Computed values

The Au_{Si}–C_{i} center in Si-I (charge -2, spin 1/2, about Cs symmetry, nucleus: Si with 1 C at 1.86 Å, 3 Si at 2.30 to 2.49 Å and 1 Au at 2.42 Å, 1.86 Å from the atom with the most spin) was studied in HSE, where its Voronoi spin population of the atom equals 0.011 electrons, its l = 0 projected spin population in the atom's PAW sphere equals -0.004 electrons, its atomic p spin population ρp (PAW sphere) equals -0.010 electrons and its atomic d spin population ρd (PAW sphere) equals 0.013 electrons.